Q: What does PBE give for ScMn6Sn6 (space group P6/mmm)?
A: The magnetization M is 0.99 μB/atom.

Q: What does PBE give for RbKMnF4 (space group I4mm) (+3% biaxial strain in the (100) plane, other dimensions held)?
A: The magnetization M is 0.71 μB/atom.

Q: What does PBEsol give for ZnNiO2 (space group No. 12) (remark: not the ground state)?
A: The magnetization M is 0.00 μB/atom.

Task: estimate the r2SCAN0 result for NiSnCl6 (space group No. 146).
Answer: magnetization M 0.25 μB/atom

Task: estimate the LDA result for CrNiCl3Br3 (space group No. 146).
Answer: magnetization M 0.22 μB/atom

Task: estimate the revPBE result for Sr3NbRu2O9 (space group No. 65) (+1% biaxial strain in the (001) plane).
Answer: magnetization M 0.19 μB/atom

Q: What does PW91 give for a two-dimensional (2D) nanosheet of VSnSe4 (-0.75% biaxial strain in its plane)?
A: The magnetization M is 0.16 μB/atom.

Q: What does PBEsol give for PtFe4 (space group No. 139)?
A: The magnetization M is 2.19 μB/atom.